Simulation summary

Tl₂ReCl₂Br₄ in C2/m, No. 12 was studied in HSEsol (remark: not the ground state), where its net magnetization equals 0.33 Bohr magnetons per atom.
MnFe₃Co₃ in R3m, No. 160 was studied in r²SCAN, where its net magnetization equals 2.47 Bohr magnetons per atom.
Within GGA-PBEsol, a FeNb₂O₆(010) slab in C2/m, No. 12 (3.7 Å film) is found to have a net magnetization of 0.44 Bohr magnetons per atom.
Y₆MnAs₂ in P-62m, No. 189 was studied in r²SCAN, where its net magnetization equals 0.16 Bohr magnetons per atom.
Within GGA-PBEsol, NbCr2Mn3Ru6 in C2/m is found to have a net magnetization of 1.13 Bohr magnetons per atom.
The (110) surface of NiTeO4 in Imma (6.4 Å film) was studied in r²SCAN (remark: not the ground state), where its net magnetization equals 0.11 Bohr magnetons per atom.
Pu₂Rh₂In in P4/mbm, No. 127 was studied in LDA, where its net magnetization equals 1.95 Bohr magnetons per atom.
a MnNiSn(110) slab in F-43m, No. 216 (8.2 Å film) was studied in r²SCAN+rVV10, where its net magnetization equals 1.40 Bohr magnetons per atom.
a TlFeBr₄(001) slab in Pnna, No. 52 (5.1 Å film) was studied in GGA-PBEsol (remark: not the ground state), where its net magnetization equals 0.83 Bohr magnetons per atom.
Within BEEF-vdW, a Zr₂CrZn(110) slab in P4/mmm, No. 123 (9.2 Å film) is found to have a net magnetization of 0.39 Bohr magnetons per atom.
Within GGA-PBEsol, a TiBiSe₂(11-20) slab in P-6m2, No. 187 (5.2 Å film) is found to have a net magnetization of 0.00 Bohr magnetons per atom.
LaFe in R-3m, No. 166 was studied in HSE (remark: doubtful: the result may owe much to the strain of another method's geometry), where its net magnetization equals 1.12 Bohr magnetons per atom.
IrRuCo₂Ni₄Al₈ in Fmm2, No. 42 was studied in GGA-PBEsol (remark: doubtful), where its net magnetization equals 0.04 Bohr magnetons per atom.
a TaNb₂Co₉(0001) slab in R-3m, No. 166 (6.2 Å film) was studied in r²SCAN, where its net magnetization equals 0.72 Bohr magnetons per atom.
a Fe₂Co₃Pd₃(11-20) slab in P3m1, No. 156 (6.6 Å film) was studied in HISS, where its net magnetization equals 1.71 Bohr magnetons per atom.
Within LDA, ScURe₄ in P6₃mc, No. 186 is found to have a net magnetization of 0.17 Bohr magnetons per atom.